Compound, Space group, Method, Remark, E_form [eV atom⁻¹]
Ga2Co4NbMg, P4/mmm, r2SCAN meta-GGA, -, -0.20
HgSn2MgTe4, P2/m, LAK, doubtful: it includes the strain energy of another functional's geometry, -0.19
SnPt8, I4/mmm, DFT-LDA, doubtful: it includes the strain energy of another functional's geometry, -0.14
Na4SeO5, I4, r2SCAN meta-GGA, -, -1.48
HgTlSbBr6, P312, vdW-DF3-opt2, -, -0.82
GaSeF, P63mc, PET-MAD-S 1.6 (machine-learned potential), -, -1.31
Y5Ti3N8, R-3m, TM, doubtful: it includes the strain energy of another functional's geometry, -1.72
copper manganese tin sulfide, Fmm2, GGA-PBEsol, -, -0.42